Simulation summary

Crystal, Symmetry, Case, Theory, Remark, Result
short-circuited V(001)/PbTiO3(001)/V(001) capacitor with a tetragonal P4mm film, -, "TiO2-terminated film of 17 cation planes, bcc V electrodes coherently strained to the film, sharp interfaces, monodomain", spin-polarized r²SCAN+rVV10 on geometries relaxed without spin, "the same calculation in HSE06 missed its lab check; the electrode is strained by up to 7.9%; sensitive to the k-mesh; carriers spilled into the film in r2SCAN+rVV10, so barriers and fields reflect a pinned band edge, not the interface", Φ_n (P pointing away from the interface) -0.03 eV; Φ_n (P pointing toward the interface) -0.26 eV; hole SBH at the interface on the tail side of the polarization vector 2.01 eV; hole injection barrier at the electrode to which the polarization points 2.25 eV
second intermediate in the aqueous oxidation of the Si-Si bond of SiF-Si across the dimer of a nine-atom cage cut from Si(100) and capped with H (a cluster model of silicon) by HO2⁻, -, "3 further explicit waters, etchant at 1 mol/L, multistep oxidation; at this point: with the bond broken and a new group on the center", B3LYP-D4/C-PCM, -, silicon–silicon separation along the bond to the leaving group 4.460 Å; new-bond length d(Si–O) 1.643 Å; angle of the new bond relative to the bond to the leaving group 68 degrees
the transition state of the gas-phase silylation AlH(CH3)2 + Si2Cl6 → Al(SiCl3)(CH3)2 + SiHCl3, -, singlet path, ωB97X-D3(BJ), -, magnitude of the imaginary vibrational frequency 116 1/cm; bond length d_Al–Si of the additional bond between the two reacting species 2.84 Å; Mayer bond order of the extra aluminum–silicon bond connecting the two reactant fragments 0.20; bond length d_Al–Cl of the additional bond between the two reacting species 2.38 Å; Mayer bond order of the extra aluminum–chlorine bond connecting the two reactant fragments 0.52; Σq_Hirshfeld (atoms of reactant 1) 0.09 e
amorphous indium gallium zinc oxide with an atomic ratio of In:Ga:Zn = 3:2:1, -, "Ga atom (bonded to 5 O; to 4 O without the defect; 2.51 Å from the defect) at interstitial H (charge -1; as a hydroxyl; nearest metals Zn at 2.5 Å, Ga at 2.5 Å, In at 2.7 Å, In at 2.8 Å and Ga at 3.0 Å)", r2SCAN, "not checked against measurements; a learned potential made the glass; metals trap two of the electrons, and in HSE06 such forms are almost never as stable as charge +1; without the cell's charged background, about 0.2 eV higher per unit of positive charge; with the core hole its sign may differ", "Ga 1s binding energy shift without final-state effects, relative to the Ga average in the defect-free film -0.18 eV; change in the atom's initial-state Ga 1s binding energy on introducing the defect -0.15 eV"
clean Si(001)-(2×1) with one Ge atom in the nearest equivalent top-layer site not bonded to the reaction site, -, "reaction SiH2Cl2(g) → SiHCl2* + H* (dissociative adsorption) at the two atoms of one dimer (bare Si and bare Si), 2.36 nm² simulation cell", HSE06-D3(BJ)//r²SCAN+rVV10, r2SCAN+rVV10 missed its lab check on barriers, "activation barrier relative to the adsorbed state 0.26 eV; energy of the transition state above the separated reactants -0.38 eV; E_a,rev 2.11 eV; effective energy barrier (largest climb from any state to any later state on the path) 0.26 eV"
amorphous indium gallium zinc oxide with an atomic ratio of In:Ga:Zn = 2:1:1, -, "Zn atom (bonded to 5 O at 2.02 to 2.37 Å), quenched sample no. 6, free of defects", r2SCAN, such values missed their lab check; a learned potential made the glass, ⁶⁷Zn C_Q -10.4 MHz; asymmetry η_Q of the quadrupole coupling tensor 0.63
m-hafnium dioxide, -, "Te atom occupying an O lattice site, O site, CN = 4 (Hf), d_avg = 2.20 Å, M = 0 μB (q = +6), 1 μB (q = +5)", DD-r²SCAN, it has rearranged away from the named sites; one charge is never the lowest (negative U); an unsure charge correction, mass-weighted displacement ΔQ between charge states +6 and +5 6.88 amu^½ Å; maximum atomic displacement between charge states +6 and +5 1.03 Å
clean Cu(100), -, "O atom (in ClMoO2; bonded to Mo, and to 2 Cu of the surface) of reacted MoO2Cl2 (split into ClMoO2 (on Cu) and Cl (on Cu)), adsorption density 0.99 nm⁻²", r²SCAN on r²SCAN+rVV10 geometries, other products may be lower, "ground-state q_Bader(O) -0.97 e; final-state Bader charge of O, including the core-hole charge -0.70 e; change in adsorbate Bader electron population from the ground state to the core-hole state (overestimates electron transfer) 0.87"
reaction 2/3 AlH3(N(CH3)3)(g) + 1/2 [NiCl2]2(g) → Ni(s) + 2/3 AlCl3(g) + 2/3 N(CH3)3(g) + H2(g), -, -, RPBE//rev-vdW-DF2, "this method missed its lab check, putting depositions too far uphill", "ΔE_elec of reaction -2.69 eV; reaction free energy ΔG(T = 200 °C, p_i = 1 bar for each gas) -3.25 eV; reaction free energy ΔG(T = 300 °C, p_i = 1 bar for each gas) -3.36 eV; reaction free energy ΔG(T = 400 °C, p_i = 1 bar for each gas) -3.47 eV"
TiNi2Cu, Pmmn, "r2SCAN structure, axes a < c < b", HSE06 + Boltzmann transport with a constant mean free path, the same calculation in r2SCAN missed its lab check; so anisotropic that a polycrystal's value can lie far from the mean, "normal Hall coefficient at 295 K (low field along a, negative for n-type conduction) 2.09 ×10⁻¹⁰ m³/C; ordinary R_H at 295 K (H ∥ b, low-field limit, negative if electron-like) -0.444 ×10⁻¹⁰ m³/C; weak-field ordinary Hall constant at 295 K for a c-axis field (positive if hole-like) 1.05 ×10⁻¹⁰ m³/C; orientationally averaged weak-field ordinary Hall coefficient at 295 K 0.899 ×10⁻¹⁰ m³/C"
Mo((CH3)3CN)2(N(CH3)2) adsorbed on Mo/N-terminated β-Mo2N(001), -, -, optB88-vdW//rev-vdW-DF2, the same calculation in rev-vdW-DF2 missed its lab check; the program warned about an electronic state, "ΔE_form (ref. Mo(s), CH4(g), NH3(g), H2(g)) 3.72 eV"
"ZnEt2 adsorbed on hydroxylated hexagonal La2O3(0001), with 10.0 OH per nm²", -, "coverage 0.83 per nm², intact", rev-vdW-DF2//r²SCAN+rVV10, "not checked against measurements; one of several forms of this termination; the surface is metastable, as it has a lower form", "electronic adsorption energy ΔE_ads, exothermic negative -0.84 eV"
antipolar orthorhombic Pbca Hf0.5Zr0.5O2 with a scandium cation fraction of 6.25% and a compensating oxygen-vacancy concentration of 1.56% of O sites, -, "0% biaxial strain relative to the polar phase's (001) plane, lowest-energy orientation for this phase, one Hf15Zr15Sc2O63 SQS cell", LDA, not checked against measurements, shortest cell edge in the pseudocubic setting 4.978 Å; intermediate pseudocubic lattice constant 4.996 Å; length of the longest pseudocubic cell edge 5.187 Å
monoclinic arsenic(III) selenide, P2_1/c, "Sn atom occupying a Se lattice site, 4e position, CN = 2 (As), average neighbour distance 2.41 Å", r²SCAN+rVV10 with HSE06 band edges, a charge may not be stable, lowest stable charge state -2 e
reaction RhCp(CO)2(g) + AlI3(g) + 1/2 H2(g) → RhAl(s) + CpH(g) + 2 CO(g) + 3/2 I2(g), -, -, ωB97M(2) with measured sublimation enthalpies and rev-vdW-DF2's formation energy of the solid, the same calculation in ωB97M-V missed its lab check, enthalpy of reaction at 298 K 2.06 eV
an antiparallel bilayer of WS2 on MoS2 midway between AbA BaB and AbA CbC stacking, -, "sites lettered from the bottom, anions in capitals, strained to a common lattice, doped by two symmetric gates, carriers at 300 K, atoms held fixed", r²SCAN+rVV10, not checked against measurements, electronic free energy relative to AbA BaB stacking with 3×10¹³ electrons per cm² 19.90 meV per unit cell
rock-salt titanium mononitride, -, "interstitial C atom, at the energy minimum of the migration path", RPBE, not checked against measurements, "minimum principal component of the elastic dipole tensor (positive = expansive) 13.8 eV; median of the three elastic dipole tensor eigenvalues (positive when the crystal tends to expand) 22.5 eV; elastic dipole tensor, max. principal value (> 0 for expansion) 22.5 eV"
amorphous SiO2 with 4.1 OH per nm², -, "reaction C4H12NSi* + NH3 → C4H14N2Si + H* at a full inhibitor layer of bis(dimethylamino)dimethylsilane (bound by SiMe2(NMe2)2 + H* → SiC4H12N* + C2H7N; 2.1 per nm²), 1.45 nm² cell", optB88-vdW//r²SCAN+rVV10, r2SCAN+rVV10 missed its lab check on layers' densities and losses; one patch of a glass that a learned potential made; the slab has a lower form, activation energy from the adsorbed state 1.06 eV; saddle-point energy relative to the isolated reactants 0.70 eV; energy of the adsorbed products relative to the separated reactants 0.14 eV; reaction energy between isolated reactants and isolated products 1.40 eV; gaseous product desorption energy 1.26 eV
CH2N adsorbed on Al-terminated RuAl(100), -, -, rev-vdW-DF2, this method missed its lab check, "E_form (ref. CH4(g), NH3(g), H2(g)) 1.14 eV"
amorphous InGaZnO4, -, "Zn atom (bonded to 4 O; 1.74 Å from the defect) at an O vacancy (charge 0; the missing O was bonded to 2 In and 1 Zn; nearest metals Zn at 1.7 Å, In at 1.8 Å, In at 2.2 Å, Zn at 2.7 Å and Zn at 3.1 Å)", HSE06 on r²SCAN geometries, such values missed their lab check; a learned potential made the glass, ⁶⁷Zn C_Q -10.8 MHz
H at a subsurface interstitial site of W(110), -, "weakest-bound of 9 H_ads per cell (15.8 nm⁻²) taken to its lowest-energy H_sub site ≤ 2.15 Å deep, the rest remaining H_ads", rev-vdW-DF2, "metastable, as a structure with another adatom moved lies lower", maximum host-atom displacement induced by all H atoms in the cell 0.27 Å; substrate deformation energy per supercell caused by all its H atoms 0.63 eV
gaseous WO2Cl⁻, -, "singlet, anion of: chlorodioxotungsten", r²SCAN-D4//ωB97X-D3(BJ), -, electronic energy of the triplet state with respect to the singlet state 0.39 eV
reaction Ru(CO)5(g) + 6 Al(CH3)3(g) → RuAl6(s) + 5 CO(g) + 18 CH3(g), -, -, rev-vdW-DF2, "this method missed its lab check, putting depositions too far uphill", "ΔE_elec of reaction 33.42 eV; reaction free energy ΔG(T = 200 °C, p_i = 1 bar for each gas) 21.58 eV; reaction free energy ΔG(T = 300 °C, p_i = 1 bar for each gas) 19.48 eV; reaction free energy ΔG(T = 400 °C, p_i = 1 bar for each gas) 17.41 eV"
O-atom transfer WOF4(g) + CO(g) → WF4(g) + CO2(g), -, -, transition-state theory with Eckart tunneling on PW6B95-D3(BJ)//ωB97X-D3(BJ), "the same calculation in ωB97M-V missed its lab check on rates; part of the path wasn't followed, so the barrier may be higher; a far lower saddle may exist", "log10 rate constant (cm3 molecule-1 s-1, 100 °C, high-P limit) -36.1; log10 rate constant (cm3 molecule-1 s-1, 200 °C, high-P limit) -31.3; log10 rate constant (cm3 molecule-1 s-1, 300 °C, high-P limit) -28.2; log10 rate constant (cm3 molecule-1 s-1, 400 °C, high-P limit) -26.0"
4H-SiC, P63mc, "Co on Si's site, 4H polytype, charge 0, spin 1/2, on the hexagonal site of Si, about Cs symmetry, nucleus: Si with 4 C at 1.88 to 1.90 Å, 3.08 Å from the atom with the most spin, mean of 2 alike", DD-PBE0 on HSE06 geometries, may be spin-contaminated; the isotropic part lacks core polarization, ²⁹Si isotropic hf coupling (A_xx + A_yy + A_zz)/3 -8.41 MHz; ²⁹Si anisotropic HFCC A_aniso (A∥ = A_iso + 2A_aniso) -0.44 MHz
CH2NH on Si-terminated tetragonal MoSi2(112), -, -, detailed balance with unit sticking on optB88-vdW//rev-vdW-DF2, the same calculation in rev-vdW-DF2 missed its lab check on binding energies, log10 k_des(200 °C) in s⁻¹ -0.4; log10 k_des(300 °C) in s⁻¹ 2.7; log10 k_des(400 °C) in s⁻¹ 4.8
the gas-phase reaction CH2CHCHCHCCH → CH2CHCHCCCH + H, -, -, PBE0-D3(BJ), not checked against measurements, molar reaction enthalpy at 298 K 400.0 kJ mol⁻¹; reaction entropy at 298 K and 1 bar 129 J/(mol K)
gaseous Si(NC4H8)⁻, -, "triplet, anion of: (pyrrolidino)silicon", B2GP-PLYP-D3(BJ)//ωB97X-D3(BJ), "the singlet is spin-contaminated, so the true gap may differ much; a ground state's spin is unsure", "singlet–triplet splitting ΔE_ST (singlet minus triplet, no ZPE) 0.12 eV"
the gas-phase dissociation HfMeF3⁻ → HfF3 + CH3⁻, -, -, ωB97M-V//ωB97X-D3(BJ), not checked against measurements, D(0 K) 3.52 eV
polar o-phase (Pca21) Hf0.5Zr0.5O2 containing uncompensated O vacancies at a site concentration of 3.12%, -, "mechanically free, single SQS configuration Hf16Zr16O62, uniform polarization flip, spacer layers turn polar and polar layers turn into spacers", r2SCAN, not checked against measurements, "ferroelectric switching energy barrier 63.5 meV per formula unit; relative energy of the reversed state (initial state = 0, dopants not redistributed) 15.7 meV per formula unit; c-axis spontaneous polarization, half the polarization change on switching 52.9 μC/cm2"
the reaction P2* → 2 P* on Al-terminated Al3Ti(110), -, -, rev-vdW-DF2, this method missed its lab check, activation energy (E_a) relative to the adsorbed reactant state 0.39 eV
H_i point defect near the interface of a-HfO2 on a-InGaZnO4, -, "depth of 0.5 Å in amorphous HfO2 from interface 1, 1 O neighbor(s) in charge state +1, 1 In and 1 Zn neighbor(s) in charge state -1", HSE06, one site in one model; shallow levels aren't counted, charge state stable throughout the band gap of amorphous InGaZnO4 1 e